Calculated properties

r²SCAN+D3(BJ) predicts that Al₂Se₅ in C2/m (-1% uniaxial strain along [010]) has a lowest optical phonon at the zone centre (negative if imaginary) of -46.63 cm⁻¹.
r²SCAN+D3(BJ) gives F₆NO₂Ru in Cmmm (at 4.5 GPa) a lowest optical phonon at the zone centre (negative if imaginary) of -44.63 cm⁻¹.
EAM (force field) gives W2AuPd3 in Pmm2 (+1.6% uniaxial strain along [001]) a lowest optical phonon at the zone centre (negative if imaginary) of 24.03 cm⁻¹.
SevenNet-l3i5 (machine-learned potential) gives Co₃CuW₂ in R3̄m a lowest optical phonon at the zone centre (negative if imaginary) of -43.55 cm⁻¹.
vdW-DF3-opt2 predicts that LiPbSb in F4̄3m has a lowest optical phonon at the zone centre (negative if imaginary) of 100.6 cm⁻¹.
PBEsol gives Ga₂SSeTe in Cc a lowest optical phonon at the zone centre (negative if imaginary) of 43.49 cm⁻¹.
r2SCAN predicts that Br₆Ge₂KTl in R3 has a lowest optical phonon at the zone centre (negative if imaginary) of 30.62 cm⁻¹.
HSE06 gives CsKPdO2 in C2/m (on the lattice of KRbPdO2) a lowest optical phonon at the zone centre (negative if imaginary) of 56.86 cm⁻¹.